Simulation summary

GaInZnO₄ (R3m), B_Ga, off-center boron in the +2 charge state, ordered host model
functional: hybrid DFT (HSE06)
interatomic distance between B and the closest of the oxygen atoms neighboring it or its unrelaxed position: 1.46 angstrom
radial force constant for the shortest B–O contact (counting O atoms neighbouring B or its unrelaxed site): 11.7 eV/Å²
interatomic distance from B to its 2nd nearest O among the neighbours of B and of its original site: 1.50 angstrom
B–O bond-stretching force constant k (2nd closest O among the neighbours of B and of its original site): 10.7 eV/Å²
B···O contact distance for the 3rd to 4th closest of the O atoms adjacent to B or to its site before relaxation: 1.52 angstrom
radial force constant for the 3rd to 4th shortest B–O contacts (counting O atoms neighbouring B or its unrelaxed site): 5.4 eV/Å²

aqueous conversion of [Co(CHN4)(H2O)5]⁺ (octahedral, quartet, ligand bound by 1 ring N) to [Co(CHN4)(H2O)4]⁺ (trigonal bipyramidal, quartet, ligand bound by 1 ring N), balanced by liquid water; ligand, in any protonation state: tetrazolate
functional: PBE0-D3(BJ)/SMD//B3LYP-D4 with no outer waters
remark: not checked against measurements
ΔG°(25 °C): 14.7 kJ/mol

a-SiCN:H with 39 at.% H (modeled as Si₃₆N₂₂C₂₈H₅₄), reaction Si-CH3 + HBr → Si-Br + CH4 of one molecule with one Si-CH3 bond, at one 1.87 Å bond picked as typical, with the attacked Si bonded to 1 H and 3 C, and the leaving C to 3 H and 1 Si at angles of 105°, 113° and 114° to the bond, in the product
functional: r2SCAN+rVV10
remark: the glass is a bond-switching model
distance from the molecule-derived Br to the attacked Si site: 2.27 angstrom

amorphous In-Ga-Zn oxide (In:Ga:Zn = 2:1:1), O atom (bonded to 2 In, 1 Ga and 1 Zn; 2.97 Å from the defect) at an O vacancy holding two H (charge +2; as one H on metal and a hydroxyl; the missing O was bonded to 3 In and 1 Zn; nearest metals Zn at 1.8 Å, In at 2.1 Å, In at 2.4 Å, In at 2.4 Å and Ga at 3.8 Å)
functional: LAK on r2SCAN geometries
remark: such values missed their lab check; a learned potential made the glass
¹⁷O quadrupolar coupling constant C_Q: -1.98 MHz

single Ru atom adsorbed on a pseudomorphic Pd bilayer on Mo(110)
functional: transition-state theory on PBEsol with r2SCAN+rVV10's prefactor
remark: not checked against measurements; the adatom is metastable, as it's lower once it enters or rearranges the surface; the adatom is partly embedded, or the surface buckles under it; probably depends on the cell's size; the added element's arrangement is assumed
single-path hopping rate in the most favourable direction at 25 °C: 0.048 s⁻¹
single-path hopping rate in the most favourable direction at 100 °C: 29 s⁻¹
single-path hopping rate in the most favourable direction at 250 °C: 43000 s⁻¹
single-path hopping rate in the most favourable direction at 400 °C: 2.5e+06 s⁻¹

Ir (Fm3̄m), vacancy-trapped oxygen
functional: PBEsol on rescaled r2SCAN geometries
remark: not checked against measurements
base-10 logarithm of the number of vacancies per host atom needed to bind half of the oxygen atoms at 100 °C: -31.3
base-10 logarithm of the number of vacancies per host atom needed to bind half of the oxygen atoms at 400 °C: -17.8
base-10 logarithm of the number of vacancies per host atom needed to bind half of the oxygen atoms at 800 °C: -11.5

TiN(001)–amorphous HfO₂–TiN(001) junction with O added at an areal density of 5.2 nm⁻², Ti atom (bonded to 5 O at 1.87 to 2.16 Å and 1 N at 2.04 Å; 3.2 Å from the defect's centre; 2.0 Å into the amorphous HfO2 from the electrode's outer plane) at Al on N's site (0.7 Å outside the electrode's outer plane) in a stack
functional: PBEsol ΔSCF on r2SCAN geometries
remark: atoms' shifts narrowly missed their lab check; one small model of the interface; the stack has a lower, rebuilt form; includes a wider rearrangement of the stack; atoms move off their sites; a final state screened by an electron from the metal, up to 1 eV under the poorly screened one
Ti 2p core-level shift (CLS) referenced to the same atom in the defect-free cell: 0.13 eV
Ti 2p binding-energy shift excluding final-state screening, vs. the same atom with no defect: 0.31 eV
contribution of final-state screening to the titanium 2p XPS shift compared with the same atom without the defect: -0.18 eV

4H-SiC (P63mc), Zn on Si's site, 4H polytype, charge -2, on the Si site with 4 C at 1.89 to 1.90 Å, atom: Si with 4 C at 1.82 to 1.91 Å, 3.1 Å from the defect
functional: HSE06 ΔSCF on r2SCAN geometries
remark: such values missed their lab check; the frozen core may make Si's shifts 10 to 20% too large
silicon 2p core-electron binding energy minus its value at the same site in the defect-free lattice: -0.99 eV
Si 2p XPS chemical shift vs. the mean of all silicon sites in the defect-free crystal: -0.98 eV

Zr substituting for Al at the Σ9 (221)[1-10] symmetric tilt grain boundary in CsCl-type NiAl, 0.25 nm² of boundary per Zr atom, tensile test along the boundary normal at T = 0 K, in-plane lattice constants held fixed, 56-site bicrystal, shortest in-plane dimension 4.0 Å, boundary separation 14 Å
functional: RPBE
remark: not checked against measurements; a lower structure of the boundary may exist; usually a few % past an instability
ideal strength in tension, taken as the highest normal stress: 18.7 GPa

a bilayer of MoSSe (S-Mo-Se from the bottom) on MoSSe (Se-Mo-S from the bottom) in AbA CbC stacking, sites lettered from the bottom, anions in capitals
functional: rev-vdW-DF2
remark: not checked against measurements
Ev vs. top-surface vacuum level: -4.852 eV
E_CBM − E_vac (top side): -3.920 eV

Al₂O₃(0001) (α phase, clean surface), ordered monolayer of the phosphonic acid C12H27O3P (R-PO(OH)2 → RPO3H* + H*, R = dodecyl, H* on a surface anion), Γ = 5.11 molecules nm⁻², 1/cell
functional: BEEF-vdW on rev-vdW-DF2 geometries
remark: not checked against measurements; protons moved, so the layer isn't quite the equation's product; includes a rearrangement of the surface
energy change per molecule on reaction of the gas with the uncoated surface (negative if energy is released): -3.35 eV

rutile TiO2 with 2 Al for Ti and 1 O vacancy in 16 formula units, lowest arrangement found, (110) film strained 50% of the way to the lattice of IrO2, space group Cm, the ideal rutile cell's axes a ≤ b
functional: DFT-LDA
remark: not checked against measurements; the rutile cell can't hold a distortion that may lower it; for one orientation of the dopants; the cell is polar, so this may be a frozen ferroelectric's response; undoped rutile TiO2 comes out much too soft; includes local shifts around the defects
ionic polarization P_ion (nominal charges): 16.4 μC/cm2

methylated a-SiO₂ (SiOCH model) with 2.8 Si-CH₃ and 1.4 OH per nm², butylamine adsorbed, 1.45 nm² supercell
functional: r2SCAN+rVV10
remark: one patch of a glass that a learned potential made; the slab may have a lower form
change in surface dipole moment per simulation cell upon adsorption (positive when its positive end faces outward): 0.23 e Å
ΔZPE for adsorption: 0.06 eV
harmonic-limit adsorption entropy at 250 °C, 1 bar: -186 J/(mol K)

N dangling bond (backed by three Ga) near the interface of Si₃N₄ on the polar faces of GaN, depth 1.0 Å in the GaN, N-polar (0001̄) face against Si₃N₄, interface 2
functional: hybrid DFT (HSE06)
remark: one site in one model; the defect moves or rebonds away from this site
spin-only total magnetic moment of the supercell, charge state +1: 0.00 μB
shortest bond distance from the N atom, to a neighbouring Si, charge state +1: 1.775 angstrom
IAO charge of the N atom, charge state +1: -0.90 e

zinc-blende GaAs, As_Ga, lowest-energy structure taken separately for each charge
functional: hybrid DFT (HSE06)
principal value of the isotropic elastic dipole tensor, P, for q = +1 and EF = E_VBM (positive = expansive): 3.7 eV

free-standing (101) slab of tetragonal (P42/nmc) Hf₀.₅Zr₀.₅O₂ with 5 cation layers, hkl for a 3.6 × 3.6 × 5.2 Å cell, Hf/Zr planes alternating, +1 O (peroxide) per face per 45 Å²
functional: r2SCAN+rVV10
remark: not checked against measurements
ECN of cation layer 1 from each surface, averaged over the two sides: 6.15
ECN of cation layer 2 from each surface, averaged over the two sides: 7.0
ECN of cation layer 3 from each surface, averaged over the two sides: 6.9

a free-standing (001) film of 4 cation layers cut from monoclinic (P21/c) HfO2, with 2 H2O taken up on each face per 26 Å² cell
functional: one-shot HSE06 on r2SCAN+rVV10 orbitals and geometries
remark: this method missed its lab check; sensitive to the arrangement of H; the k-mesh can miss a band edge
ionisation energy I from bulk Ev (mean of top and bottom faces): 7.01 eV

CH₂C(O)NC_ads on nickel (111)
functional: rev-vdW-DF2
Bader net charge Q_ads: -0.93 e
work-function difference between the surface with and without the adsorbate, one adsorbate per 0.85 nm²: -0.05 eV
largest harmonic frequency of the adsorbed species: 3104 cm-1

gaseous MgMeCl⁺, doublet, cation of: chloro(methyl)magnesium
functional: ωB97X-D3(BJ)
energy of zero-point vibrations: 0.917 eV
harmonic frequency of the softest vibrational mode: 38 cm-1
largest harmonic wavenumber: 3226 cm-1

free-standing (101) slab of tetragonal (P42/nmc) HfO₂ with 6 cation layers, indexing cell: 3.6 × 3.6 × 5.2 Å, surfaces: bare, defects per 45 Å² cell: 2 Sm_Hf and 1 V_O, dopant position: outermost cation layer
functional: PBEsol on r2SCAN+rVV10 geometries
remark: the same calculation in r2SCAN+rVV10 missed its lab check; the doped film is only metastable; the doped film is only metastable with the dopants in the middle
segregation energy from the film's middle (negative if favorable): -0.785 eV per Sm

H occupying a lattice O site in a metal/oxide/metal stack of monoclinic HfO₂(010) with W(110) contacts and a surplus of 5.6 O atoms per nm², 1.8 Å from the outermost atomic plane of the electrode at interface 1, coordinated by 2 Hf and 2 W, 9.4×10¹³ cm⁻²
functional: DFT (PBEsol)
remark: one site in one model; includes a wider rearrangement of the stack; not checked against measurements
ΔEf at the gate-electrode Fermi level, H₂ and O₂ molecules as references: 3.84 eV

freestanding ZrO₂ membrane with (011) faces and 3 cation layers, derived from the monoclinic P21/c polymorph, clean surface
functional: r2SCAN on r2SCAN+rVV10 geometries
remark: not checked against measurements
specific surface energy (mean of both faces): 1.7 J/m^2
total energy relative to the bulk m-phase (P21/c): 1319.7 meV per cation
abs(E_vac(top face) − E_vac(bottom face)): 0.65 eV

Te-I, Si_Te, μi = μi(pure element) for every species
functional: hybrid DFT (HSE06)
remark: an unsure finite-size correction; not converged with the cell's size; not checked against measurements
formation energy in the 0 charge state with the Fermi level at the valence band maximum: 1.43 eV

pristine Ru(0001), reaction RuCpEt(CO)2 → Ru(C5H5)Et(CO)* + CO* (RuCpEt(CO)2 = dicarbonyl(cyclopentadienyl)(ethyl)ruthenium) at a full inhibitor layer of aniline (bound by aniline → C6H6N* + ½ H2; 1.9 per nm²), in-plane cell area 1.57 nm², pressure of the gas 10 Pa
functional: transition-state theory on r2SCAN+rVV10
remark: not checked against measurements; the inhibitors move aside, over an unknown barrier; the product can fall back, so it assumes a further step that takes 1 s; with estimated vibrations
log10 of the net rate per site in s⁻¹ at 150 °C, for this reaction in the absence of competing ones: 3.6
log10 of the net rate per site in s⁻¹ at 250 °C, for this reaction in the absence of competing ones: 3.2
log10 of the net rate per site in s⁻¹ at 350 °C, for this reaction in the absence of competing ones: 2.7

gas-phase electron-impact dissociative ionization AsO + e⁻ → As⁺ + O + 2e⁻
functional: CCSD(T)//ωB97X-D3(BJ)
remark: not checked against measurements; an atom's spin-orbit lowering may be too small
thermochemical threshold at 0 K: 14.63 eV

β-Si₃N₄(101̄0) slab, initially unpassivated, carrying adsorbed chlorine at an areal density of 6.0 atoms/nm², reaction HCl(g) → Cl(surface) + 1/2 H2(g), 1.32 nm² surface cell
functional: HSE06//r2SCAN+rVV10
remark: not checked against measurements; a rebuilt layer, which a real surface needn't reach
ΔEr averaged over coverage from 0 to this value: -1.12 eV

dissociation of adsorbed hfac into CF₃C(O)CC(CF₃)O* and H* on Cu(111), hfac: hexafluoroacetylacetonate
functional: r2SCAN+rVV10//rev-vdW-DF2
remark: not checked against measurements
ΔEr (each adsorbed species calculated separately): 0.22 eV

cyclo[C(CH₂)CCHCHCH]* + O* → cyclo[C(CH)CCHCHCH]* + OH* on Pt(111)
functional: optB88-vdW//rev-vdW-DF2
remark: the same calculation in rev-vdW-DF2 missed its lab check
activation barrier with respect to the separately adsorbed reactants: 1.66 eV

pristine W(110), reaction [C4H7O]* + HfCl4 → Cl* + [C4H7O]HfCl3* at a full inhibitor layer of butanoic acid (bound by nPrCOOH → C4H7O* + O* + ½ H2; 4.0 per nm²), 1.48 nm² supercell
functional: rev-vdW-DF2//r2SCAN+rVV10
remark: not checked against measurements
energy of the transition state with respect to the separated reactants: -0.34 eV
activation barrier relative to the adsorbed state: 0.56 eV
ΔE_rxn (separated reactants → adsorbed products): -0.44 eV

the (118)[1-10] symmetric tilt grain boundary in C11b MoSi2
functional: DFT (PBEsol)
remark: not checked against measurements
grain boundary formation energy: 2.172 J/m^2

aqueous-phase conversion of [NbOF₄(H₂O)]⁻ to [NbOF₄(OH)]²⁻ with release of H⁺
functional: ωB97M-V/SMD//B3LYP-D4 with 12 explicit outer waters
remark: this method missed its lab check; the method's mean absolute error on like measurements is 1.6 log units
negative base-10 logarithm of the acid dissociation constant at 25 °C: 6.4
standard reaction Gibbs energy at 25 °C: 36.7 kJ/mol

the reaction CH3NC* + O* → CH2NC* + OH* on Co(0001)
functional: harmonic transition-state theory on r2SCAN+rVV10//rev-vdW-DF2
remark: the same calculation in rev-vdW-DF2 missed its lab check on barriers
log10 of the forward rate constant in s⁻¹ at 200 °C, per site at unit coverages: 1.0
log10 of the forward rate constant in s⁻¹ at 300 °C, per site at unit coverages: 2.8
log10 of the forward rate constant in s⁻¹ at 400 °C, per site at unit coverages: 4.1
base-10 logarithm of the per-site reverse rate constant in s⁻¹ at 300 °C and unit coverages: 8.3